Relaxed structures from a DFT study of the reaction Zn-O-H* + Zr(NMe2)4 → Zn-O-Zr(NMe2)3* + HNMe2 (next cycle's ligand exchange; following O-H* + ZnMe2 → O-ZnMe* + CH4 and then O-ZnMe* + H2O → O-Zn(OH)* + CH4; the grafted Zn is bonded to one O and one OH of the surface) on α-cristobalite SiO2(101) with 4.9 single silanols per nm²

They can include metastable forms, forms that only their symmetry keeps from distorting, and reference structures, such as a clean host or a free molecule. Many lattices were held, and may come from another functional. Learned potentials proposed many of the starting structures, and made any amorphous part.

A slab (8 C, 40 H, 4 N, 65 O, 32 Si, 1 Zn and 1 Zr atoms), relaxed in r2SCAN+rVV10 with the first 40 atoms held:
151
Lattice="12.8567 0 0 -2.0524 12.6918 0 0 0 27.5" pbc="T T F"
H 7.08 2.814 6
H 3.353 5.987 6
H -0.375 9.16 6
H 8.755 12.333 6
H 1.73 0.184 6.474
H 10.859 3.357 6.474
H 7.132 6.53 6.474
H 3.405 9.703 6.474
O 5.86 1.102 7.332
O 2.133 4.275 7.332
O 11.262 7.448 7.332
O 7.535 10.621 7.332
Si 6.589 2.542 7.355
Si 2.862 5.715 7.355
Si -0.866 8.888 7.355
Si 8.264 12.061 7.355
Si 2.254 0.294 7.843
O 9.266 0.518 7.774
Si 11.383 3.467 7.843
O 5.539 3.691 7.774
Si 7.656 6.64 7.843
O 1.812 6.864 7.774
Si 3.929 9.813 7.843
O 10.942 10.037 7.774
O 0 2.816 7.898
O 9.129 5.989 7.898
O 5.402 9.162 7.898
O 1.675 12.335 7.898
Si 5.232 0.017 8.345
O 2.383 1.84 8.29
Si 1.505 3.19 8.345
O 11.512 5.013 8.29
Si 10.634 6.363 8.345
O 7.785 8.186 8.29
Si 6.907 9.536 8.345
O 4.058 11.358 8.29
O 7.806 2.577 8.414
O 4.078 5.75 8.414
O 0.351 8.923 8.414
O 9.48 12.096 8.414
Si 9.109 1.72 8.851
O 10.409 2.677 8.868
Si 5.378 4.894 8.854
O 6.682 5.848 8.867
Si 1.65 8.065 8.857
O 2.956 9.018 8.866
Si 10.775 11.236 8.852
O -0.775 12.189 8.869
O 5.24 0.649 9.838
O 1.528 3.818 9.83
O 10.675 7.02 9.816
O 6.945 10.175 9.825
O 10.514 10.658 10.336
O 8.931 1.138 10.351
O 5.188 4.336 10.362
O 1.463 7.486 10.355
O 9.224 5.318 11.174
Si 9.997 6.743 11.245
O 5.482 8.484 11.207
O 1.738 11.653 11.214
Si 4.561 0.377 11.282
O 0.102 2.129 11.258
Si 0.873 3.556 11.276
Si 6.273 9.896 11.255
O -0.158 4.755 11.614
O 8.954 7.928 11.586
O 5.242 11.094 11.596
O 3.577 1.594 11.675
Si 9.413 1.351 11.883
Si 5.67 4.532 11.896
Si 1.921 7.707 11.896
Si 11.049 10.819 11.857
O -0.345 10.169 11.977
O 7.153 3.94 12.126
O 3.4 7.1 12.15
O 10.878 0.745 12.161
O 9.514 2.919 12.257
Si 8.705 4.312 12.34
O 5.773 6.094 12.308
O 2.035 9.262 12.285
O -1.677 12.377 12.265
O 5.748 0.382 12.408
Si 12.44 1.082 12.393
O 2.034 3.589 12.4
O 11.146 6.754 12.383
Si 4.945 7.477 12.369
O 7.416 9.916 12.399
Si 1.162 10.637 12.37
Si -0.388 5.893 12.745
Si 8.74 9.043 12.744
Si 5.041 12.241 12.709
O 8.349 0.551 12.813
Si 3.353 2.741 12.806
O 4.647 3.721 12.85
O 0.881 6.891 12.836
O 10.011 10.035 12.832
O 8.957 5.051 13.775
O 5.197 8.226 13.807
O 1.256 11.339 13.781
O -0.174 1.75 13.86
H 9.858 4.979 14.128
H 6.102 8.138 14.146
H 0.734 1.696 14.197
O -0.75 5.181 14.168
H 8.703 7.384 14.243
O 8.39 8.295 14.151
H 5.035 10.539 14.159
O 4.775 11.476 14.162
O 3.001 2.131 14.261
H -0.357 4.316 14.337
H 9.354 2.278 14.712
H 5.606 1.244 14.811
H 3.655 1.615 14.774
H 7.165 3.389 14.837
Zn 2.56 11.529 15.026
O 5.157 0.732 15.497
H 6.513 10.082 15.483
H 9.667 0.858 15.716
C 9.203 1.847 15.713
C 7.166 3.059 15.889
H 8.055 10.842 15.88
N 7.798 1.765 16.058
H 4.479 9.38 16.092
H 6.127 3.046 16.229
C 7.102 10.489 16.307
H 9.757 2.49 16.419
H 7.691 3.844 16.459
H 2.904 8.825 16.672
N 3.198 10.938 16.738
Zr 6.817 0.089 16.836
C 3.701 9.568 16.834
H 7.343 9.651 16.98
N 6.398 11.545 16.987
H 1.278 10.393 17.511
C 2.099 11.102 17.703
H 1.695 12.118 17.66
H 8.188 12.443 17.696
H 4.137 9.381 17.826
H 5.07 2.321 17.997
C 7.208 12.101 18.062
H 8.773 0.287 18.514
N 6.147 0.657 18.694
H 2.451 10.931 18.73
C 5.346 1.834 18.937
H 7.381 11.373 18.87
H 4.41 1.578 19.461
H 5.874 2.577 19.556
H 4.93 11.706 19.706
C 4.392 12.637 19.915
H 3.471 12.37 20.458
H 7.064 0.541 20.607

A slab (8 C, 40 H, 4 N, 65 O, 32 Si, 1 Zn and 1 Zr atoms), relaxed in r2SCAN+rVV10 with the first 40 atoms held:
151
Lattice="12.8567 0 0 -2.0524 12.6918 0 0 0 27.5" pbc="T T F"
H 7.08 2.814 6
H 3.353 5.987 6
H -0.375 9.16 6
H 8.755 12.333 6
H 1.73 0.184 6.474
H 10.859 3.357 6.474
H 7.132 6.53 6.474
H 3.405 9.703 6.474
O 5.86 1.102 7.332
O 2.133 4.275 7.332
O 11.262 7.448 7.332
O 7.535 10.621 7.332
Si 6.589 2.542 7.355
Si 2.862 5.715 7.355
Si -0.866 8.888 7.355
Si 8.264 12.061 7.355
Si 2.254 0.294 7.843
O 9.266 0.518 7.774
Si 11.383 3.467 7.843
O 5.539 3.691 7.774
Si 7.656 6.64 7.843
O 1.812 6.864 7.774
Si 3.929 9.813 7.843
O 10.942 10.037 7.774
O 0 2.816 7.898
O 9.129 5.989 7.898
O 5.402 9.162 7.898
O 1.675 12.335 7.898
Si 5.232 0.017 8.345
O 2.383 1.84 8.29
Si 1.505 3.19 8.345
O 11.512 5.013 8.29
Si 10.634 6.363 8.345
O 7.785 8.186 8.29
Si 6.907 9.536 8.345
O 4.058 11.358 8.29
O 7.806 2.577 8.414
O 4.078 5.75 8.414
O 0.351 8.923 8.414
O 9.48 12.096 8.414
Si 9.109 1.719 8.851
O 10.406 2.68 8.868
Si 5.381 4.895 8.853
O 6.682 5.852 8.865
Si 1.651 8.065 8.855
O 2.955 9.019 8.864
Si 10.779 11.237 8.854
O -0.777 12.194 8.865
O 5.204 0.655 9.829
O 1.518 3.837 9.821
O 10.641 7 9.829
O 6.95 10.187 9.818
O 1.462 7.477 10.347
O 10.562 10.653 10.343
O 8.939 1.131 10.351
O 5.219 4.339 10.362
O 0.032 2.2 11.248
O 5.44 8.553 11.21
Si 6.247 9.955 11.24
Si 4.528 0.453 11.286
Si 0.832 3.611 11.258
O 9.156 5.383 11.279
Si 9.964 6.789 11.271
O 1.682 11.743 11.32
O 5.237 11.178 11.543
O 3.572 1.707 11.633
O -0.188 4.832 11.565
O 8.957 8.009 11.596
Si 9.401 1.366 11.886
Si 5.649 4.584 11.904
Si 1.918 7.735 11.884
Si 11.068 10.871 11.87
O -0.342 10.222 12.095
O 10.863 0.774 12.204
O 9.484 2.938 12.237
O 7.107 3.96 12.229
O 3.391 7.118 12.155
O 2.043 9.297 12.224
O -1.669 12.445 12.212
O 5.788 6.158 12.261
O 5.745 0.469 12.365
Si 12.43 1.133 12.388
O 1.97 3.645 12.399
Si 8.666 4.318 12.4
O 11.117 6.801 12.408
Si 4.931 7.523 12.362
O 7.382 9.977 12.395
Si 1.186 10.667 12.46
Si -0.402 5.942 12.727
Si 8.722 9.135 12.739
Si 5.002 12.296 12.683
O 8.327 0.591 12.83
Si 3.311 2.818 12.798
O 4.567 3.853 12.843
O 0.863 6.94 12.83
O 9.986 10.132 12.835
O 5.177 8.251 13.812
O -0.144 1.782 13.858
O 8.944 4.929 13.893
O 1.359 11.229 13.921
H 9.882 4.954 14.144
O -0.754 5.197 14.14
H 6.095 8.221 14.124
H 4.925 10.559 14.114
O 4.7 11.504 14.105
H 0.78 1.748 14.156
O 3.012 2.183 14.24
O 8.359 8.418 14.163
H -0.313 4.356 14.311
H 8.827 7.603 14.376
H 3.819 1.74 14.7
Zn 2.67 11.888 15.026
H 8.952 0.64 15.185
H 7.335 2.903 15.199
O 5.047 1.106 15.286
H 5.105 3.694 15.36
H 6.287 5.021 15.512
C 5.904 4.103 15.976
H 7.405 11.858 16.021
N 6.971 3.098 16.132
C 9.176 0.223 16.169
H 10.071 0.736 16.562
H 8.427 4.592 16.567
H 4.994 10.478 16.619
H 3.586 9.409 16.833
Zr 6.082 0.967 16.914
N 3.179 11.499 16.926
H 8.894 2.913 16.967
C 8.071 3.628 16.951
H 5.509 4.344 16.966
N 8.047 0.363 17.055
C 4.052 10.352 17.159
H 3.466 2.111 17.386
H 1.414 10.413 17.444
H 1.263 12.176 17.519
C 1.946 11.341 17.704
H 7.71 3.767 17.973
H 4.293 10.242 18.229
C 3.819 2.274 18.411
H 6.603 11.509 18.376
C 6.274 12.56 18.385
N 5.195 1.83 18.564
H 3.712 3.349 18.629
H 2.156 11.315 18.785
H 9.106 0.455 18.901
H 5.37 12.594 19.017
H 3.14 1.735 19.09
C 5.687 2.102 19.896
H 6.736 1.811 19.996
H 5.616 3.174 20.139
H 5.111 1.561 20.665

A slab (8 C, 40 H, 4 N, 65 O, 32 Si, 1 Zn and 1 Zr atoms), relaxed in r2SCAN+rVV10 with the first 40 atoms held:
151
Lattice="12.8567 0 0 -2.0524 12.6918 0 0 0 27.5" pbc="T T F"
H 7.08 2.814 6
H 3.353 5.987 6
H -0.375 9.16 6
H 8.755 12.333 6
H 1.73 0.184 6.474
H 10.859 3.357 6.474
H 7.132 6.53 6.474
H 3.405 9.703 6.474
O 5.86 1.102 7.332
O 2.133 4.275 7.332
O 11.262 7.448 7.332
O 7.535 10.621 7.332
Si 6.589 2.542 7.355
Si 2.862 5.715 7.355
Si -0.866 8.888 7.355
Si 8.264 12.061 7.355
Si 2.254 0.294 7.843
O 9.266 0.518 7.774
Si 11.383 3.467 7.843
O 5.539 3.691 7.774
Si 7.656 6.64 7.843
O 1.812 6.864 7.774
Si 3.929 9.813 7.843
O 10.942 10.037 7.774
O 0 2.816 7.898
O 9.129 5.989 7.898
O 5.402 9.162 7.898
O 1.675 12.335 7.898
Si 5.232 0.017 8.345
O 2.383 1.84 8.29
Si 1.505 3.19 8.345
O 11.512 5.013 8.29
Si 10.634 6.363 8.345
O 7.785 8.186 8.29
Si 6.907 9.536 8.345
O 4.058 11.358 8.29
O 7.806 2.577 8.414
O 4.078 5.75 8.414
O 0.351 8.923 8.414
O 9.48 12.096 8.414
Si 5.377 4.887 8.848
Si 9.105 1.72 8.851
O 10.409 2.675 8.866
O 6.678 5.847 8.868
Si 1.653 8.069 8.864
O 2.958 9.018 8.864
Si 10.776 11.239 8.85
O -0.775 12.191 8.868
O 5.288 0.661 9.816
O 1.526 3.808 9.838
O 10.682 7.02 9.814
O 6.885 10.18 9.833
O 5.176 4.258 10.324
O 10.53 10.669 10.342
O 8.915 1.152 10.351
O 1.481 7.539 10.387
Si 4.591 0.371 11.236
O 9.207 5.324 11.156
Si 9.988 6.743 11.234
O 1.771 11.64 11.158
O 0.059 2.149 11.267
Si 0.872 3.553 11.286
O 5.46 8.519 11.266
Si 6.233 9.946 11.294
O 3.543 1.574 11.527
O -0.128 4.776 11.629
O 8.952 7.937 11.564
O 5.231 11.136 11.708
Si 9.372 1.364 11.888
Si 5.648 4.476 11.855
Si 1.923 7.754 11.938
Si 11.052 10.847 11.864
O -0.33 10.236 12.016
O 7.141 3.914 12.107
O 10.836 0.737 12.156
O 5.739 6.049 12.18
O 3.391 7.139 12.219
O 9.52 2.935 12.261
Si 8.685 4.315 12.32
O -1.705 12.406 12.284
O 5.722 0.428 12.388
Si 12.386 1.1 12.391
O 2.029 3.533 12.421
O 11.131 6.751 12.379
Si 4.962 7.447 12.381
O 2.015 9.304 12.376
O 7.434 9.945 12.391
Si 1.184 10.706 12.371
Si 3.361 2.652 12.72
Si 8.742 9.057 12.712
O 8.317 0.605 12.839
O 4.622 3.668 12.815
Si -0.389 5.915 12.75
O 10.025 10.034 12.829
O 0.861 6.931 12.853
Si 4.988 12.28 12.85
O 1.31 11.532 13.733
O 8.926 5.079 13.751
O -0.259 1.766 13.87
O 5.326 8.012 13.861
H 3.174 0.87 14.031
O 3.127 1.843 14.119
H 9.834 5.029 14.088
H 6.273 8.02 14.071
O 8.398 8.302 14.125
H 0.643 1.717 14.216
O -0.759 5.204 14.174
H 8.707 7.387 14.202
H -0.388 4.328 14.334
O 4.727 11.68 14.309
H 8.008 2.862 14.517
H 6.425 2.092 14.565
H 7.635 12.459 14.682
H 8.797 11.145 15.021
Zn 2.679 11.403 14.968
H 6.504 10.435 15.132
C 7.226 2.495 15.19
C 7.998 11.768 15.442
H 4.519 9.047 15.588
H 4.845 1.279 15.742
H 6.836 3.373 15.733
N 6.881 10.935 15.939
O 5.078 0.404 16.067
N 7.758 1.497 16.09
H 9.748 2.217 16.069
H 2.972 8.459 16.186
H 8.411 12.341 16.274
C 3.81 9.137 16.409
H 8.231 9.393 16.497
Zr 4.947 12.311 16.47
N 3.369 10.519 16.568
C 8.928 2.012 16.776
C 7.381 9.946 16.909
H 6.589 9.24 17.16
H 8.706 2.956 17.301
H 4.277 8.758 17.334
H 9.296 1.298 17.521
H 1.521 9.944 17.466
C 2.393 10.589 17.661
H 7.692 10.466 17.817
H 2.044 11.614 17.793
N 5.249 12.227 18.52
H 2.839 10.25 18.606
H 7.09 1.625 18.707
H 5.313 10.14 18.789
C 7.234 0.74 19.331
C 5.367 11.064 19.37
H 8.151 0.885 19.925
H 6.318 11.056 19.929
H 6.393 0.69 20.04
H 4.56 11.029 20.119

A slab (8 C, 40 H, 4 N, 65 O, 32 Si, 1 Zn and 1 Zr atoms), relaxed in r2SCAN+rVV10 with the first 40 atoms held:
151
Lattice="12.8567 0 0 -2.0524 12.6918 0 0 0 27.5" pbc="T T F"
H 7.08 2.814 6
H 3.353 5.987 6
H -0.375 9.16 6
H 8.755 12.333 6
H 1.73 0.184 6.474
H 10.859 3.357 6.474
H 7.132 6.53 6.474
H 3.405 9.703 6.474
O 5.86 1.102 7.332
O 2.133 4.275 7.332
O 11.262 7.448 7.332
O 7.535 10.621 7.332
Si 6.589 2.542 7.355
Si 2.862 5.715 7.355
Si -0.866 8.888 7.355
Si 8.264 12.061 7.355
Si 2.254 0.294 7.843
O 9.266 0.518 7.774
Si 11.383 3.467 7.843
O 5.539 3.691 7.774
Si 7.656 6.64 7.843
O 1.812 6.864 7.774
Si 3.929 9.813 7.843
O 10.942 10.037 7.774
O 0 2.816 7.898
O 9.129 5.989 7.898
O 5.402 9.162 7.898
O 1.675 12.335 7.898
Si 5.232 0.017 8.345
O 2.383 1.84 8.29
Si 1.505 3.19 8.345
O 11.512 5.013 8.29
Si 10.634 6.363 8.345
O 7.785 8.186 8.29
Si 6.907 9.536 8.345
O 4.058 11.358 8.29
O 7.806 2.577 8.414
O 4.078 5.75 8.414
O 0.351 8.923 8.414
O 9.48 12.096 8.414
Si 9.106 1.721 8.851
O 10.409 2.675 8.867
Si 5.377 4.892 8.853
O 6.681 5.846 8.867
Si 1.651 8.069 8.863
O 2.958 9.017 8.864
Si 10.777 11.237 8.856
O -0.775 12.191 8.866
O 5.279 0.642 9.828
O 1.52 3.814 9.834
O 10.67 7.009 9.819
O 6.923 10.174 9.827
O 5.168 4.316 10.349
O 8.908 1.153 10.352
O 1.46 7.543 10.382
O 10.541 10.675 10.352
Si 4.556 0.372 11.24
O 9.177 5.344 11.194
Si 9.975 6.756 11.245
O 5.452 8.505 11.23
O 1.725 11.65 11.19
O 0.042 2.156 11.253
Si 0.848 3.564 11.276
Si 6.246 9.918 11.262
O 3.543 1.599 11.524
O -0.153 4.786 11.612
O 8.954 7.967 11.558
O 5.233 11.133 11.603
Si 9.368 1.377 11.889
Si 5.629 4.517 11.889
Si 1.896 7.755 11.934
Si 11.031 10.86 11.887
O 7.115 3.936 12.122
O -0.356 10.243 12.075
O 10.827 0.751 12.159
O 3.371 7.144 12.19
O 9.488 2.943 12.264
O 5.72 6.081 12.28
O -1.715 12.424 12.29
O 5.699 0.404 12.399
Si 12.377 1.118 12.393
O 2.006 3.55 12.41
Si 8.66 4.327 12.353
O 11.119 6.76 12.388
Si 4.928 7.484 12.387
O 1.997 9.304 12.377
O 7.396 9.931 12.401
Si 1.164 10.704 12.412
Si 3.338 2.677 12.716
Si 8.722 9.059 12.734
Si 4.994 12.276 12.72
O 8.297 0.596 12.822
O 4.594 3.694 12.826
Si -0.408 5.91 12.753
O 9.982 10.067 12.84
O 0.846 6.925 12.85
O 8.892 5.062 13.792
O 5.217 8.183 13.834
O 1.326 11.52 13.773
O -0.265 1.812 13.856
H 3.132 0.882 14.017
O 3.096 1.855 14.104
H 6.133 8.116 14.147
O 8.38 8.277 14.124
H 0.623 1.737 14.23
H 9.774 4.955 14.179
O -0.762 5.184 14.169
H 8.699 7.367 14.204
O 4.711 11.523 14.166
H -0.415 4.295 14.312
H 5.152 10.668 14.283
H 6.926 3.011 14.614
H 9.397 2.14 14.899
H 7.206 11.968 14.911
Zn 2.586 11.431 15.124
H 4.794 1.341 15.381
H 7.314 10.256 15.415
C 6.962 2.924 15.714
C 7.392 11.303 15.759
O 5.045 0.543 15.859
C 9.134 2.006 15.965
H 5.931 2.897 16.082
H 7.405 3.861 16.089
H 4.867 9.435 16.057
H 8.446 11.444 16.055
N 7.719 1.771 16.159
H 9.726 1.176 16.352
H 9.46 2.925 16.485
H 3.357 8.611 16.483
C 4.027 9.44 16.755
N 3.344 10.732 16.75
Zr 6.819 0.043 16.933
N 6.493 11.585 16.853
H 1.604 9.856 17.637
H 4.43 9.224 17.754
H 6.871 9.726 17.807
C 2.294 10.701 17.78
H 1.708 11.623 17.759
C 6.855 10.807 18.025
H 7.857 11.077 18.397
H 4.413 0.767 18.821
H 2.736 10.605 18.782
H 6.14 10.965 18.84
N 6.497 0.513 18.91
H 8.576 0.651 19.222
C 5.249 0.94 19.502
C 7.633 0.894 19.725
H 5.263 2.017 19.74
H 7.64 1.977 19.929
H 5.034 0.404 20.441
H 7.632 0.373 20.697

A slab (8 C, 40 H, 4 N, 65 O, 32 Si, 1 Zn and 1 Zr atoms), relaxed in r2SCAN+rVV10 with the first 40 atoms held:
151
Lattice="12.8567 0 0 -2.0524 12.6918 0 0 0 27.5" pbc="T T F"
H 7.08 2.814 6
H 3.353 5.987 6
H -0.375 9.16 6
H 8.755 12.333 6
H 1.73 0.184 6.474
H 10.859 3.357 6.474
H 7.132 6.53 6.474
H 3.405 9.703 6.474
O 5.86 1.102 7.332
O 2.133 4.275 7.332
O 11.262 7.448 7.332
O 7.535 10.621 7.332
Si 6.589 2.542 7.355
Si 2.862 5.715 7.355
Si -0.866 8.888 7.355
Si 8.264 12.061 7.355
Si 2.254 0.294 7.843
O 9.266 0.518 7.774
Si 11.383 3.467 7.843
O 5.539 3.691 7.774
Si 7.656 6.64 7.843
O 1.812 6.864 7.774
Si 3.929 9.813 7.843
O 10.942 10.037 7.774
O 0 2.816 7.898
O 9.129 5.989 7.898
O 5.402 9.162 7.898
O 1.675 12.335 7.898
Si 5.232 0.017 8.345
O 2.383 1.84 8.29
Si 1.505 3.19 8.345
O 11.512 5.013 8.29
Si 10.634 6.363 8.345
O 7.785 8.186 8.29
Si 6.907 9.536 8.345
O 4.058 11.358 8.29
O 7.806 2.577 8.414
O 4.078 5.75 8.414
O 0.351 8.923 8.414
O 9.48 12.096 8.414
Si 5.377 4.887 8.848
Si 10.776 11.239 8.85
Si 9.105 1.72 8.851
O 10.409 2.675 8.866
O 6.678 5.847 8.868
Si 1.653 8.069 8.864
O 2.958 9.018 8.863
O -0.775 12.191 8.868
O 5.289 0.663 9.815
O 1.525 3.808 9.838
O 10.681 7.017 9.816
O 6.886 10.18 9.833
O 5.176 4.258 10.324
O 10.527 10.668 10.34
O 8.916 1.153 10.352
O 1.484 7.541 10.388
Si 4.59 0.373 11.235
O 9.204 5.322 11.161
Si 9.987 6.741 11.235
O 1.769 11.641 11.153
O 0.054 2.151 11.266
Si 0.869 3.554 11.286
O 5.458 8.519 11.263
Si 6.232 9.946 11.292
O 3.542 1.576 11.526
O -0.128 4.779 11.629
O 8.951 7.936 11.563
O 5.229 11.135 11.703
Si 9.371 1.363 11.89
Si 5.646 4.477 11.856
Si 1.922 7.758 11.94
Si 11.05 10.848 11.861
O -0.332 10.237 12.011
O 7.138 3.914 12.112
O 10.835 0.737 12.161
O 5.736 6.049 12.179
O 3.39 7.145 12.228
O 9.516 2.934 12.267
Si 8.681 4.314 12.325
O -1.706 12.407 12.28
O 5.721 0.427 12.387
Si 12.386 1.101 12.391
O 2.026 3.532 12.421
O 11.128 6.75 12.382
Si 4.962 7.449 12.381
O 2.013 9.309 12.377
O 7.432 9.943 12.39
Si 1.181 10.711 12.366
Si 3.358 2.652 12.72
Si 8.741 9.057 12.71
O 8.316 0.6 12.839
O 4.619 3.67 12.816
Si -0.39 5.917 12.752
O 10.023 10.035 12.827
Si 4.986 12.277 12.848
O 0.858 6.936 12.853
O 1.303 11.542 13.725
O 8.921 5.079 13.755
O -0.254 1.766 13.87
O 5.336 8.016 13.859
H 3.17 0.869 14.029
O 3.126 1.843 14.118
H 9.829 5.027 14.093
H 6.284 8.016 14.066
O 8.399 8.3 14.124
H 0.649 1.718 14.211
O -0.755 5.205 14.176
H 8.709 7.386 14.199
H -0.381 4.33 14.334
O 4.722 11.672 14.304
H 8.075 2.823 14.541
H 6.47 2.099 14.588
H 7.622 12.368 14.675
H 8.766 11.046 15.041
Zn 2.673 11.408 14.958
H 6.456 10.373 15.141
C 7.283 2.475 15.214
C 7.972 11.683 15.447
H 4.466 9.013 15.574
H 4.858 1.28 15.738
H 6.919 3.361 15.762
N 6.841 10.87 15.946
O 5.085 0.403 16.062
N 7.787 1.459 16.109
H 9.794 2.13 16.101
H 2.9 8.458 16.16
H 8.385 12.262 16.275
C 3.753 9.117 16.391
H 8.165 9.31 16.515
Zr 4.94 12.285 16.472
N 3.342 10.507 16.556
C 8.966 1.94 16.804
C 7.324 9.878 16.922
H 6.52 9.187 17.175
H 8.764 2.884 17.335
H 4.206 8.722 17.316
H 1.473 9.968 17.433
H 9.313 1.211 17.544
C 2.358 10.589 17.642
H 7.641 10.397 17.829
H 2.032 11.622 17.782
N 5.225 12.192 18.525
H 2.788 10.23 18.587
H 7.112 1.593 18.721
H 5.239 10.103 18.788
C 7.233 0.702 19.341
C 5.312 11.023 19.372
H 8.151 0.824 19.94
H 6.26 10.992 19.935
H 6.388 0.668 20.046
H 4.501 11.005 20.117

A slab (6 C, 33 H, 3 N, 65 O, 32 Si, 1 Zn and 1 Zr atoms), relaxed in r2SCAN+rVV10 with the first 40 atoms held:
141
Lattice="12.8567 0 0 -2.0524 12.6918 0 0 0 27.5" pbc="T T F"
H 7.08 2.814 6
H 3.353 5.987 6
H -0.375 9.16 6
H 8.755 12.333 6
H 1.73 0.184 6.474
H 10.859 3.357 6.474
H 7.132 6.53 6.474
H 3.405 9.703 6.474
O 5.86 1.102 7.332
O 2.133 4.275 7.332
O 11.262 7.448 7.332
O 7.535 10.621 7.332
Si 6.589 2.542 7.355
Si 2.862 5.715 7.355
Si -0.866 8.888 7.355
Si 8.264 12.061 7.355
Si 2.254 0.294 7.843
O 9.266 0.518 7.774
Si 11.383 3.467 7.843
O 5.539 3.691 7.774
Si 7.656 6.64 7.843
O 1.812 6.864 7.774
Si 3.929 9.813 7.843
O 10.942 10.037 7.774
O 0 2.816 7.898
O 9.129 5.989 7.898
O 5.402 9.162 7.898
O 1.675 12.335 7.898
Si 5.232 0.017 8.345
O 2.383 1.84 8.29
Si 1.505 3.19 8.345
O 11.512 5.013 8.29
Si 10.634 6.363 8.345
O 7.785 8.186 8.29
Si 6.907 9.536 8.345
O 4.058 11.358 8.29
O 7.806 2.577 8.414
O 4.078 5.75 8.414
O 0.351 8.923 8.414
O 9.48 12.096 8.414
Si 9.103 1.72 8.842
Si 5.382 4.896 8.849
O 10.41 2.67 8.868
O 6.682 5.852 8.864
Si 1.65 8.066 8.86
O 2.955 9.019 8.864
Si 10.774 11.236 8.857
O -0.776 12.189 8.867
O 5.263 0.628 9.843
O 10.663 7.012 9.821
O 6.945 10.192 9.816
O 1.538 3.767 9.858
O 8.857 1.13 10.32
O 10.521 10.672 10.348
O 5.216 4.327 10.35
O 1.466 7.498 10.363
O 9.268 5.295 11.22
O 5.482 8.498 11.179
Si 6.27 9.91 11.244
O 1.702 11.66 11.234
Si 4.566 0.359 11.271
O 0.084 2.122 11.326
Si 0.9 3.521 11.321
Si 10.017 6.731 11.267
O 3.606 1.607 11.632
O -0.096 4.749 11.648
O 8.965 7.901 11.629
O 5.236 11.102 11.593
Si 9.377 1.315 11.836
Si 5.718 4.558 11.872
Si 1.941 7.718 11.902
Si 11.037 10.818 11.878
O 10.827 0.629 11.999
O -0.357 10.17 12
O 7.182 3.933 12.123
O 3.423 7.11 12.128
O 9.547 2.871 12.228
O 5.822 6.122 12.256
Si 4.969 7.491 12.349
O 2.031 9.275 12.299
O -1.715 12.371 12.327
O 5.7 0.32 12.448
Si 12.343 1.049 12.38
Si 8.741 4.265 12.362
O 11.186 6.751 12.383
O 7.419 9.917 12.38
Si 1.147 10.637 12.395
O 2.051 3.503 12.467
Si 5.034 12.218 12.74
O 8.308 0.573 12.797
Si 3.441 2.737 12.782
O 4.663 3.789 12.821
Si -0.35 5.897 12.765
Si 8.727 9.041 12.757
O 10.005 10.022 12.844
O 0.917 6.894 12.85
O 12.438 1.78 13.834
O 8.985 4.932 13.828
O 5.209 8.223 13.789
O 1.213 11.314 13.827
H 9.9 4.913 14.149
H 6.114 8.176 14.137
O 3.392 1.998 14.241
O -0.725 5.198 14.19
O 8.338 8.346 14.18
O 4.837 11.494 14.195
H 4.985 10.539 14.274
H -0.286 4.364 14.398
H 8.738 7.492 14.385
H 12.093 1.3 14.595
H 8.165 12.247 14.556
Zn 2.218 12.542 14.643
H 9.6 1.994 14.784
H 4.127 2.173 14.862
C 7.874 12.16 15.621
O 5.358 0.794 15.695
H 3.091 10.027 15.684
C 9.291 1.763 15.818
H 7.559 11.123 15.781
N 8.878 0.39 15.976
H 8.478 2.453 16.074
H 8.787 12.32 16.227
H 4.095 8.689 16.251
H 10.143 2.014 16.478
C 3.656 9.655 16.547
Zr 4.878 12.628 16.553
N 4.664 10.604 16.97
H 2.926 9.444 17.348
H 5.951 9.177 17.862
C 5.411 10.106 18.109
N 6.947 0.862 18.396
H 4.85 1.009 18.376
H 6.159 10.839 18.437
H 9.013 0.883 18.742
C 5.699 1.238 19.028
H 4.762 9.89 18.974
C 8.08 1.145 19.247
H 5.663 2.318 19.25
H 8.128 2.214 19.518
H 5.545 0.706 19.982
H 8.034 0.58 20.194
